Zr5AlSn2 (I4/mcm), (100) surface, ending in Zr over Sn by DFT (r2SCAN) → workfunction 4.08 eV
Ca2Pd2Ge (Fdd2), (100) surface plane, top layer Ge, then CaPd by DFT (r2SCAN) → workfunction 3.67 eV
Mo5Al22 (Fdd2), (100) surface plane, top layer MoAl2 (out of MoAl5), then Al (out of MoAl2), Al (out of MoAl5), half a plane of Al, Al, Mo (out of MoAl), Al, Al (out of MoAl), half a plane of Al, MoAl4 (out of MoAl5), MoAl (out of MoAl2), 3 Al (out of MoAl5) and 2 Al by DFT (r2SCAN) → workfunction 4.23 eV
La2NiRh2 (Cmce), (001) surface plane, top layer Ni, then La by DFT (r2SCAN) → workfunction 2.89 eV
Th2Au (I4/mcm), (211) surface plane, top layer Au, then Th by DFT (r2SCAN) → workfunction 3.46 eV
Hf2NbSb (P4/mmm), (101) surface, ending in Nb over Hf by DFT (r2SCAN) → workfunction 3.58 eV
YTi2Al4 (I4/mmm), (110) surface plane, top layer Al, then 2 Ti by DFT (r2SCAN) → workfunction 4.51 eV
Rh2MnGa (Fm-3m), (111) surface plane, top layer half a plane of Mn, then Rh by DFT (r2SCAN) → workfunction 4.02 eV